Simulation summary

the transition state of the gas-phase silylation CoCl2 + SiHCl3 → Co(SiCl3)Cl + HCl, quartet path
functional: ωB97X-D3(BJ)
α minus β electron population on the first reactant's atoms: 2.76

initial complex of IrH2F4 with AlH3 on the gas-phase ligand-exchange pathway to IrH3F3 + AlH2F, doublet
functional: ωB97X-D3(BJ)
Ir-F bond length (bond that breaks during the reaction): 2.07 Å
Mayer bond order (MBO) of the Ir–F bond cleaved during the reaction: 0.36
Al-H bond length (bond that breaks during the reaction): 1.57 Å
Mayer bond order (MBO) of the Al–H bond cleaved during the reaction: 0.96
Ir–H distance (bond formed in the reaction): 3.82 Å
Mayer bond order of the new Ir–H bond made by the reaction: 0.00